Computed values

BaPtCdGa2 (I-4m2), -2.25% uniaxial strain along [110] by MACE-MPA-0 (machine-learned potential) => strain energy per atom 1.762 meV atom⁻¹, tension-positive uniaxial stress -1.086 GPa
B20 RuGe (No. 198), under uniaxial strain of +1.5% in the [001] direction by LDA => strain energy per atom 1.419 meV atom⁻¹, tension-positive uniaxial stress 2.160 GPa
Lu2Cu2SrPbS6 (Amm2), -0.75% uniaxial strain along [100] by MACE-MPA-0 (machine-learned potential) => strain energy per atom 0.346 meV atom⁻¹, tension-positive uniaxial stress -0.704 GPa
CaMgGe (No. 189), ε = +2.4% along [0001], all other strain components zero by PBEsol => strain energy per atom 3.811 meV atom⁻¹, tension-positive uniaxial stress 2.273 GPa
ordered MgSe0.125Te0.875 (No. 42), +0.75% equibiaxial strain in (100) by PET-OMat-S (machine-learned potential) => strain energy per atom 0.684 meV atom⁻¹, average in-plane normal stress (+ tensile, − compressive) 0.431 GPa
rhombohedral BiAlO3 (R3c), +2.4% uniaxial strain along [11-20] by r²SCAN => strain energy per atom 4.066 meV atom⁻¹, tension-positive uniaxial stress 5.144 GPa
cubic perovskite RbCaH3, under biaxial strain of +2.4% in the (001) plane, other dimensions fixed by r²SCAN => strain energy per atom 3.708 meV atom⁻¹, average in-plane normal stress (+ tensile, − compressive) 1.418 GPa
HfSc2PdCu2Zn3 (No. 38), +1.5% equibiaxial strain in (001) by PET-OMat-S (machine-learned potential) => strain energy per atom 3.256 meV atom⁻¹, average in-plane normal stress (+ tensile, − compressive) 2.039 GPa